Calculated properties

- Mg<sub>2</sub>OSe (Pmmn, No. 59), N on the O site, under the most favorable growth conditions for the defect: r2SCAN with HSE06 band edges formation energy with Fermi level at valence band top (charge 0) 1.18 eV, formation energy with Fermi level at valence band top (charge -1) 2.25 eV
- Y<sub>2</sub>CoIrAl<sub>4</sub> (Amm2, No. 38), recoil-free γ-ray resonance absorption by iridium-193: r2SCAN meta-GGA quadrupole splitting (Ir) 1.09 mm/s, field gradient Vzz (Ir) 7.04 ×10²¹ V/m², field gradient's asymmetry (Ir) 0.17
- cubic strontium titanium oxide (Pm-3m, No. 221), H interstitial defect: DD-RSH-CAM (remark: The perfect crystal gains by a distortion that a defect or a carrier set off in another calculation, so it is probably unstable at 0 K, and these numbers are for the undistorted form) transition level below conduction band (+1/0) 0.26 eV
- As<sub>0.17</sub>Te<sub>0.83</sub> glass: r2SCAN with HSE06's shift calculated Tauc gap 0.795 eV, refractive index at 1550 nm 4.253
- CaIrAl<sub>4</sub> (Pmma, No. 51): r2SCAN meta-GGA field gradient Vzz (Ir) -6.72 ×10²¹ V/m², field gradient's asymmetry (Ir) 0.58
- Ba<sub>4</sub>ScIr<sub>3</sub>O<sub>12</sub> (R-3m, No. 166): r2SCAN meta-GGA elastic constant (C44) 22.1 GPa, elastic constant (C14) 5.2 GPa
- cobalt triantimonide (Im-3, No. 204): revTPSS lattice constant a 8.988 Å [experiment: a = 9.034 Å (skutterudite, 298 K)]
- Cs<sub>2</sub>Ho<sub>2</sub>PuSe<sub>6</sub> (C2/m, No. 12): r2SCAN+rVV10 sizes of spin moments without 4f moments (with spin-orbit coupling, Pu) 3.93 μB
- CoIr (I4<sub>1</sub>/amd, No. 141): r2SCAN meta-GGA field gradient Vzz (Ir) -2.48 ×10²¹ V/m², field gradient's asymmetry (Ir) 0.00
- Nb5Mo4Co (P4/mmm): r2SCAN + SOC magnetic anisotropy constant 0.073 MJ/m³, magnetic anisotropy energy 0.075 meV per magnetic atom
- Cs<sub>2</sub>SeI<sub>2</sub>Br<sub>4</sub> (I4/mmm, No. 139): r2SCAN+rVV10 shifted to the HSE06 gap refractive index at 589 nm 1.96
- Ca<sub>2</sub>SnN (P2<sub>1</sub>/m, No. 11): r2SCAN meta-GGA states at Fermi level with spin-orbit coupling 0.19 per eV per atom
- Rb<sub>2</sub>Hg<sub>3</sub>ZnF<sub>12</sub> (R-3m, No. 166): r2SCAN meta-GGA quadrupole coupling size (Hg) 73.0 MHz, highest NQR line (Hg) 36.7 MHz
- La2IrAgC (P4/mmm): r2SCAN meta-GGA field gradient Vzz (Ir) -69.0 ×10²¹ V/m², field gradient's asymmetry (Ir) 0.00
- CsNb<sub>4</sub>Cl<sub>11</sub> (Pmma, No. 51): r2SCAN shifted to the HSE06 gap direct absorption at 589 nm 2.4 per μm
- cotunnite hafnium dioxide (Pnma, No. 62), F on the O site, Wyckoff 4c, x = 0.48, y = 0.25, z = 0.84, in the chemical potential limit that most favors the defect: r2SCAN with HSE06 band edges (remark: further charges may be stable) formation energy with Fermi level at valence band top (charge 0) 1.08 eV
- YTiSb (I4/mmm): r2SCAN meta-GGA Curie Weiss temperature -18 K
- CuVO<sub>4</sub> (Imma, No. 74), calculated at 600 K: r2SCAN+rVV10 median speed (heat carriers along the worst direction) 2.2 km/s, median lifetime (heat carriers along the worst direction) 2.3 ps
- Ag2AuSn2 (P-1): r2SCAN meta-GGA field gradient's asymmetry (Ag) 0.13, field gradient Vzz (Au) 12.4 ×10²¹ V/m², field gradient's asymmetry (Au) 0.73, quadrupole coupling size (Au) 164 MHz, highest NQR line (Au) 89.0 MHz
- Pnna SnWO4(010) on P2/c NiWO4(120): r2SCAN+rVV10 with HSE06 band edges valence offset (film less substrate) 1.97 eV, conduction offset (film less substrate) -0.13 eV
- ScSb<sub>3</sub>S<sub>6</sub> (P2<sub>1</sub>/m, No. 11): HSE06 + SOC undoped conductivity over relaxation time (best conducting, 600 K) 1.4e-05 ×10¹⁸ per Ω m s, undoped conductivity over relaxation time (second, 600 K) 1.4e-05 ×10¹⁸ per Ω m s, undoped conductivity over relaxation time (third, 600 K) 4.4e-06 ×10¹⁸ per Ω m s
- BiPd2F8 (C2/m): r2SCAN meta-GGA Curie Weiss temperature 94 K, magnon bandwidth 379 meV
- BaOs<sub>2</sub>F<sub>12</sub> (P-1, No. 2), recoil-free γ-ray resonance absorption by osmium-189: r2SCAN+rVV10 quadrupole coupling (Os) -1.88 mm/s, field gradient Vzz (Os) -2.64 ×10²¹ V/m², field gradient's asymmetry (Os) 0.66
- RaGd<sub>2</sub>F<sub>8</sub> (C2/m, No. 12): r2SCAN + SOC magnetic anisotropy constant 0.091 MJ/m³, magnetic anisotropy energy 0.047 meV per magnetic atom
- GaGeSe (R-3m, No. 166), mobile electrons: HSE06 + SOC highest power factor over relaxation time (300 K) 8.8 ×10¹⁰ W/(m K² s)
- CsMnP (P4/nmm, No. 129): r2SCAN meta-GGA Neel temperature 321 K
- Ir<sub>2</sub>ZnIn<sub>4</sub> (R-3m, No. 166), recoil-free γ-ray resonance absorption by iridium-193: r2SCAN meta-GGA quadrupole splitting (Ir) -0.81 mm/s, field gradient Vzz (Ir) -5.26 ×10²¹ V/m², field gradient's asymmetry (Ir) 0.00
- Ti<sub>2</sub>Fe<sub>2</sub>Rh<sub>2</sub>InAl (P-4m2, No. 115): r2SCAN meta-GGA Neel temperature 542 K, mean field temperature 647 K, Curie Weiss temperature -249 K, magnon bandwidth 257 meV, fastest magnon speed 64 km/s
- Na<sub>3</sub>Np<sub>2</sub>VN<sub>6</sub> (C2/m, No. 12): r2SCAN shifted to the HSE06 gap refractive index at 589 nm 1.70
- ThCr2Si2-type BaRh<sub>2</sub>As<sub>2</sub> (I4/mmm, No. 139): r2SCAN meta-GGA thermal expansion at 300 K (a) 19.9 ppm/K, thermal expansion at 300 K (b) 19.9 ppm/K, thermal expansion at 300 K (c) -0.1 ppm/K
- Ca<sub>3</sub>(BO<sub>3</sub>)P (P6<sub>3</sub>/mmc, No. 194), p-type carriers: HSE06 + SOC Seebeck coefficient at 600 K (doping 1e+18 per cm³) 832 μV/K, Seebeck coefficient at 600 K (doping 1e+19 per cm³) 634 μV/K, Seebeck coefficient at 600 K (doping 1e+20 per cm³) 435 μV/K, Seebeck coefficient at 600 K (doping 1e+21 per cm³) 237 μV/K
- Sr<sub>0.9</sub>Si<sub>0.1</sub>O<sub>1.1</sub> deposited on gallium nitride: r2SCAN meta-GGA (remark: a learned potential made the glass) insulator density 4.240 g/cm³, insulator's optical permittivity 3.188